crystal & space group & theory & result & measured \\
\hline
Si with 5% Ge, doped with 10^18.78 cm⁻³ Ga, grown at 900 °C & - & r²SCAN & log10 of the holes per cm³ 18.77; log10 of the solubility per cm³ 20.17; supersaturation -0.489 eV & - \\
tetragonal TiIr$_2$Be$_2$ & I4/mmm, No. 139 & DFT (r2SCAN) & magnetic moment 0.00 μB per atom & - \\
orthorhombic Cs$_2$Ag$_2$SnS$_4$ & Pccm, No. 49 & DFT (r2SCAN) & density 4.71 g/cm³; cohesive energy 3.24 eV/atom & Cs2Ag2SnS4 (orthorhombic): density 4.796 g/cm³ (calculated from X-ray cell) \\
orthorhombic sodium orthonitrate & Pmn2$_1$, No. 31 & DFT (r2SCAN) & density 2.46 g/cm³; energy above competing phases 67 meV/atom; cohesive energy 3.50 eV/atom & - \\